DFT results

- BiPO5 in Cc, no. 9: DFT-PBE avg. NN distance at the Bi site (4 neighbors) 2.363 Å
- aluminum bismuth nitride Al3Bi3N8 in P-6, no. 174, P = 15 GPa: DFT (LDA) (remark: doubtful) avg. NN distance at the Bi site (4 neighbors) 2.070 Å
- Bi2AsPO8 in C2, no. 5: DFT-PBE avg. NN distance at the Bi site (4 neighbors) 2.352 Å
- BiNbP2I2 in P2/m, no. 10: PBE+D3(BJ) avg. NN distance at the Bi site (4 neighbors) 2.749 Å